PBE0-D3(BJ)/SMD//B3LYP-D4 run on oxidation of the Si-Si bond in the silicon cluster model Si(SiH3)2(OH)-SiH3 by H2O2 in aqueous solution, 1 M etchant, +4 explicit H2O, multi-step oxidation (remark: this method missed its lab check) finished: Gibbs free energy barrier at 25 °C (largest rise from the reactants or any preceding minimum) = 80.7 kJ mol⁻¹, log10 of the pseudo-first-order Eyring rate constant per bond in s⁻¹ at 25 °C and 1 mol/L etchant = -1.4
PBE0-D3(BJ)/SMD//B3LYP-D4 run on hydrolytic cleavage of the silicon–oxygen bond of the SiO2 model compound Si(OH)2F-OSi(OH)3 by H3O⁺ in aqueous acid, extra explicit waters: 6, etchant: 1 M, mechanism: associative (remark: this method missed its lab check; probably too high, as the hydronium must stay beside the bond) finished: Gibbs free energy barrier at 25 °C (largest rise from the reactants or any preceding minimum) = 58.8 kJ mol⁻¹, log10 of the pseudo-first-order Eyring rate constant per bond in s⁻¹ at 25 °C and 1 mol/L etchant = 2.5
LC-ωPBE-D3(BJ)/SMD//B3LYP-D4 run on cleavage of the Si–O bond by aqueous HF2⁻ in the Si(OH)2F-OSi(OH)3 cluster model of SiO2, extra explicit waters: 4, etchant: 1 M, mechanism: associative (remark: this method missed its lab check; the vibrations don't confirm a saddle) finished: Gibbs free energy barrier at 25 °C (largest rise from the reactants or any preceding minimum) = 43.1 kJ mol⁻¹, log10 of the pseudo-first-order Eyring rate constant per bond in s⁻¹ at 25 °C and 1 mol/L etchant = 5.2
LC-ωPBE-D3(BJ)/SMD//B3LYP-D4 run on the aqueous cleavage of the Zn-O bond of Zn(OH)(H2O)2-OSn(OH)3 (a cluster model of an oxide of In, Ga, Zn or Sn, such as IGZO or ITO) by water, 3 further explicit waters, in pure water, hydrolysis (remark: this method missed its lab check; the metal has fewer neighbors than in many solids, so may react far more easily than its film; the metal may hold too few waters; ωB97M-V's barriers on metals are below measured ones; forms with a further bridge, which can be much lower, were left out) finished: Gibbs free energy barrier at 25 °C (largest rise from the reactants or any preceding minimum) = 34.2 kJ mol⁻¹, log₁₀(k_TST/s⁻¹) per bond (pure H₂O, 25 °C) = 6.8